(100) Mg₂V₃O₈ surface (space group C2/m), thickness t = 4.9 Å; PBEsol; electronic DOS in a window of about ±0.2 eV centered on the Fermi energy: 0.529 states/eV per atom; DOS spin polarization near E_F: 90.56 %; maximum site-projected spin moment: 0.799 μ_B
(001) BaPd₄B surface (space group Pnma), thickness t = 6.0 Å; r2SCAN+SOC (remark: doubtful: it includes the strain energy of another functional's geometry); surface energy: 1.0 J m⁻²
Cd4ZnO5 (space group R3m), Ga substituting for Zn, 1 in 4; vdW-DF3-opt2 (remark: doubtful: it includes the strain energy of another functional's geometry); ΔE_sub: -1.2 eV
Ru₅Ir₆Co (space group Immm); PBEsol; formation enthalpy: 0.0 eV per atom
NaYP₂O₇ (space group P2₁), point defect Sb_P (site 1 of 2), 1 in every 8 substituted; r2SCAN; ΔE_sub: 5.2 eV
YCo₂BGe, (100)-oriented film, film thickness ~7 Å, plane indexed on the ordered lattice, Cu replacing the outermost Co atoms; HSE06; electronic DOS in a window of about ±0.2 eV centered on the Fermi energy: 0.328 states/eV per atom
K₅CuBi₂ (space group R3̄m); PET-OMat-S (machine-learned potential); formation enthalpy: -0.3 eV per atom
Mg2RuIn (space group P63/mmc), (0001) surface, 8.3 Å film; PBEsol (remark: doubtful); work function: 3.4 eV
Zr4CN3 (space group P-3m1), (11-20) surface, 8.0 Å film; LDA; electronic DOS in a window of about ±0.2 eV centered on the Fermi energy: 0.604 states/eV per atom
MgCd₂SSe₂ (space group P3m1); PBEsol; formation enthalpy: -0.8 eV per atom
(101̄0) TiNb₂C surface (space group P6₃/mmc), thickness t = 8.0 Å; HSE06 (remark: doubtful: it includes the strain energy of another functional's geometry); surface energy: 2.7 J m⁻²
SnTeS4, neutral Sn vacancy in a sheet, 36-atom cell; r2SCAN; E_vac − E_CBM: 6.1 eV
SrCaAuAsO₆ (space group Cm); r2SCAN (remark: doubtful); electron band mass: 3.20 m₀
NaSiGe₅ (space group Cmc2₁); PBEsol; electronic DOS in a window of about ±0.4 eV centered on the Fermi energy: 0.261 states/eV per atom; maximum phonon frequency at Γ (simulation cell): 362.9 cm⁻¹
Ca₂MgZn₃ (space group R3̄m), point defect Ga_Zn, 1 in every 12 substituted; PBEsol; electronic DOS in a window of about ±0.4 eV centered on the Fermi energy: 0.573 states/eV per atom
Zr₂PdAl (space group P4/mmm); OFR2 (remark: doubtful); average electron speed at the Fermi level: 3.224 10⁵ m/s